Formula, System, Theory, Remark, "ΔE_B(O 1s, initial state) with respect to the pristine-film O average [eV]", Initial-state chemical shift of the O 1s XPS binding energy from the same atom's defect-free value [eV]
amorphous indium gallium oxide with an atomic In:Ga ratio of 2:1, "O atom (bonded to 3 In; 3.44 Å from the defect) at interstitial H (charge -1; as H on metal; nearest metals In at 1.8 Å, In at 2.3 Å, Ga at 2.5 Å, In at 3.2 Å and Ga at 3.5 Å)", r2SCAN, "not checked against measurements; a learned potential made the glass; usually not the lowest form at this charge; without the cell's charged background, about 0.2 eV higher per unit of positive charge; with the core hole its sign may differ", -0.35, -0.12
amorphous indium zinc oxide with an atomic In:Zn ratio of 2:1, "O atom (bonded to 2 In and 2 Zn; 3.03 Å from the defect) at an O vacancy (charge +2; the missing O was bonded to 3 In; nearest metals In at 2.1 Å, In at 2.5 Å, In at 2.8 Å, Zn at 3.0 Å and Zn at 3.3 Å)", r2SCAN, "not checked against measurements; a learned potential made the glass; includes a lasting rearrangement of the glass; without the cell's charged background, about 0.2 eV higher per unit of positive charge; with the core hole its sign may differ", 0.23, 0.09
amorphous gallium zinc oxide with an atomic Ga:Zn ratio of 2:1, "O atom (bonded to 3 Ga; 3.22 Å from the defect) at an O vacancy (charge 0; the missing O was bonded to 2 Ga and 2 Zn; nearest metals Zn at 1.6 Å, Zn at 1.6 Å, Ga at 1.9 Å, Ga at 2.5 Å and Ga at 3.5 Å)", r2SCAN, not checked against measurements; a learned potential made the glass; with the core hole its sign may differ, 0.31, 0.15
amorphous In-Ga-Zn-O (In:Ga:Zn = 2:1:2), "O atom (bonded to 3 In and 1 Zn; 1.68 Å from the defect) at interstitial H (charge -1; as a hydroxyl; nearest metals In at 2.6 Å, Zn at 2.6 Å, Zn at 2.6 Å, In at 2.7 Å and In at 2.8 Å)", r2SCAN, "not checked against measurements; a learned potential made the glass; it may ionize in a larger cell; metals trap two of the electrons, and in HSE06 such forms are almost never as stable as charge +1; without the cell's charged background, about 0.2 eV higher per unit of positive charge; with the core hole its sign may differ", 0.06, -0.03
amorphous In-Ga-Zn-O (In:Ga:Zn = 1:1:2), "O atom (bonded to 2 Ga and 1 Zn; 3.11 Å from the defect) at an O vacancy with one H 2.2 Å away (charge -1; as H on metal; the missing O was bonded to 2 Ga and 1 Zn; the metals nearest to the vacant site are Ga at 1.6 Å, Zn at 1.7 Å, Ga at 2.7 Å, Zn at 3.1 Å and Zn at 3.2 Å)", r2SCAN, "not checked against measurements; a learned potential made the glass; metals trap two of the electrons, and in HSE06 such forms are almost never as stable as charge +1; includes a lasting rearrangement of the glass; without the cell's charged background, about 0.2 eV higher per unit of positive charge; with the core hole its sign may differ", -0.01, -0.23
amorphous In-Ga-Zn-O (In:Ga:Zn = 10:1:1), "O atom (neighbours Zn at 2.05 Å (which has 4 O), In at 2.21 Å (5 O), In at 2.22 Å (5 O), In at 2.27 Å (5 O); 1.64 Å from the defect) at an O vacancy (charge +2; the missing O was bonded to 2 In and 1 Zn; nearest metals Zn at 1.9 Å, In at 2.2 Å, In at 2.3 Å, In at 3.2 Å and In at 3.5 Å)", r2SCAN, "not checked against measurements; a learned potential made the glass; without the cell's charged background, about 0.2 eV higher per unit of positive charge; with the core hole its sign may differ", 0.81, 0.78
amorphous In-Ga-Zn-O (In:Ga:Zn = 2:3:1), "O atom (bonded to 1 In and 2 Ga; 3.46 Å from the defect) at an O vacancy (charge +2; the missing O was bonded to 1 In and 2 Ga; nearest metals In at 2.0 Å, Ga at 2.3 Å, Ga at 2.5 Å, Ga at 3.5 Å and Ga at 3.7 Å)", r2SCAN, "not checked against measurements; a learned potential made the glass; includes a lasting rearrangement of the glass; without the cell's charged background, about 0.2 eV higher per unit of positive charge; with the core hole its sign may differ", -0.83, -0.04
amorphous In-Ga oxide (In:Ga = 1:2), "O atom (bonded to 1 In and 3 Ga; to 1 In and 2 Ga without the defect; 3.77 Å from the defect) at interstitial H (charge -1; as a hydroxyl; nearest metals Ga at 2.3 Å, In at 2.5 Å, In at 2.5 Å, In at 2.8 Å and Ga at 3.1 Å)", r2SCAN, "not checked against measurements; a learned potential made the glass; metals trap two of the electrons, and in HSE06 such forms are almost never as stable as charge +1; includes a lasting rearrangement of the glass; without the cell's charged background, about 0.2 eV higher per unit of positive charge; with the core hole its sign may differ", 0.38, 0.55
amorphous In-Ga-Zn-O (In:Ga:Zn = 1:1:4), "O atom (of a hydroxyl; neighbours Zn at 2.04 Å (which has 5 O), Zn at 2.04 Å (4 O), Zn at 2.09 Å (4 O); H at 1.002 Å; 1.0 Å from the defect) at interstitial H (charge -1; as a hydroxyl; nearest metals Zn at 2.3 Å, Zn at 2.5 Å, Zn at 2.5 Å, Zn at 2.6 Å and Ga at 2.9 Å)", r2SCAN, "not checked against measurements; a learned potential made the glass; it may ionize in a larger cell; metals trap two of the electrons, and in HSE06 such forms are almost never as stable as charge +1; includes a lasting rearrangement of the glass; without the cell's charged background, about 0.2 eV higher per unit of positive charge; with the core hole its sign may differ", 0.55, 0.84
a-InGaZnO4 (cooling rate 3 K/ps), "O atom (bonded to 2 Ga and 1 Zn; 3.43 Å from the defect) at an O vacancy (charge +2; the missing O was bonded to 1 Ga and 2 Zn; nearest metals Zn at 2.2 Å, Ga at 2.7 Å, Zn at 2.8 Å, Zn at 3.0 Å and Ga at 3.5 Å)", r2SCAN, "not checked against measurements; a learned potential made the glass; includes a lasting rearrangement of the glass; without the cell's charged background, about 0.2 eV higher per unit of positive charge; with the core hole its sign may differ", 0.33, 0.10
amorphous In-Ga-Zn-O (In:Ga:Zn = 1:4:1), "O atom (bonded to 1 In and 2 Ga; 3.22 Å from the defect) at interstitial H (charge +1; as a hydroxyl; nearest metals Ga at 2.4 Å, Zn at 2.5 Å, In at 2.6 Å, In at 2.8 Å and Zn at 3.4 Å)", r2SCAN, "not checked against measurements; a learned potential made the glass; without the cell's charged background, about 0.2 eV higher per unit of positive charge; with the core hole its sign may differ", 0.39, 0.19
amorphous In-Ga-Zn-O (In:Ga:Zn = 3:2:1), "O atom (bonded to 2 In and 2 Ga; 3.73 Å from the defect) at an O vacancy holding one H (charge +1; as H on metal; the missing O was bonded to 2 In, 1 Ga and 1 Zn; nearest metals In at 2.0 Å, In at 2.1 Å, Ga at 2.7 Å, Zn at 2.9 Å and Zn at 3.0 Å)", r2SCAN, "not checked against measurements; a learned potential made the glass; without the cell's charged background, about 0.2 eV higher per unit of positive charge; with the core hole its sign may differ", 0.21, 0.06
amorphous In-Ga-Zn oxide (In:Ga:Zn = 4:1:1), "O atom (bonded to 4 In; 3.60 Å from the defect) at an O vacancy (charge 0; the missing O was bonded to 4 In; nearest metals In at 1.9 Å, In at 2.2 Å, In at 2.3 Å, In at 2.7 Å and In at 3.9 Å)", r2SCAN, not checked against measurements; a learned potential made the glass; with the core hole its sign may differ, -0.20, -0.07
amorphous gallium zinc oxide with an atomic Ga:Zn ratio of 5:1, "O atom (bonded to 2 Ga; to 3 Ga without the defect; 2.70 Å from the defect) at an O vacancy (charge 0; the missing O was bonded to 3 Ga; nearest metals Ga at 1.5 Å, Ga at 1.8 Å, Ga at 2.4 Å, Zn at 3.2 Å and Ga at 3.5 Å)", r2SCAN, not checked against measurements; a learned potential made the glass; with the core hole its sign may differ, -0.49, -0.14
amorphous indium zinc oxide with an atomic In:Zn ratio of 5:1, "O atom (bonded to 3 In; to 4 In without the defect; 3.30 Å from the defect) at an O vacancy (charge +2; the missing O was bonded to 2 In and 1 Zn; nearest metals Zn at 2.1 Å, In at 2.5 Å, In at 2.5 Å, Zn at 2.6 Å and In at 3.4 Å)", r2SCAN, "not checked against measurements; a learned potential made the glass; without the cell's charged background, about 0.2 eV higher per unit of positive charge; with the core hole its sign may differ", 0.19, 0.16
amorphous In-Ga-Zn-O (In:Ga:Zn = 3:1:1), "O atom (bonded to 3 In and 1 Zn; 3.11 Å from the defect) at interstitial H (charge +1; as a hydroxyl; nearest metals In at 2.6 Å, Ga at 2.7 Å, In at 2.7 Å, In at 2.9 Å and In at 3.0 Å)", r2SCAN, "not checked against measurements; a learned potential made the glass; without the cell's charged background, about 0.2 eV higher per unit of positive charge; with the core hole its sign may differ", 0.60, 0.53